Simulation summary

Sr2Pt4Si2As (I-4m2), interstitial Cu / r2SCAN / binding energy of one added Cu atom -0.17 eV / volume that one added Cu atom takes up 19.0 Å³ / change of the cell's net moment with one Cu atom added 0.00 μB
Mg2TeSe (R3m), interstitial Cu / r2SCAN+rVV10 (remark: may include the filling of a band) / binding energy of one added Cu atom -2.25 eV
ordered In0.75Al0.25N (Cm), interstitial Cu atom (Cu_i) / r2SCAN (remark: may include the filling of a band, with the framework broken) / binding energy of one added Cu atom -2.75 eV
ordered Cd0.6Zn0.4Te0.2Se0.8 (Imm2), interstitial Cu atom (Cu_i) / r2SCAN+rVV10 (remark: may include the filling of a band) / binding energy of one added Cu atom -2.02 eV
inverse spinel zinc orthostannate (Imma), interstitial Cu atom (Cu_i) / r2SCAN (remark: may include the filling of a band) / binding energy of one added Cu atom -2.77 eV
ScIrO4 (P21/c), interstitial Cu atom (Cu_i) / r2SCAN (remark: may include the filling of a band) / binding energy of one added Cu atom -0.61 eV
Al2GeO5 (Pnnm), interstitial Cu atom (Cu_i) / r2SCAN / binding energy of one added Cu atom -3.39 eV / volume that one added Cu atom takes up -1.9 Å³ / change of the cell's net moment with one Cu atom added 1 μB
Gd3Al5O12 garnet, interstitial Cu atom (Cu_i) / r2SCAN (remark: with the framework broken) / binding energy of one added Cu atom -5.93 eV